We ran rev-vdW-DF2 on Mo(N(CH3)2)4 adsorbed on Mo(110) precovered with 4.6 O per nm² (cell cross-section 1.75 nm^2) and found that its adsorbate net charge from Bader charge analysis is -0.37 e, its Δφ on adsorption is -1.40 eV and its upper end of the adsorbate's harmonic vibrational spectrum is 3106 cm-1.